formula & case & method & WF [eV] \\
\hline
tantalum sulfide TaS$_2$ & two-dimensional crystal, bilayer, parallel stacking, S above subsurface S & rev-vdW-DF2 & 5.30 \\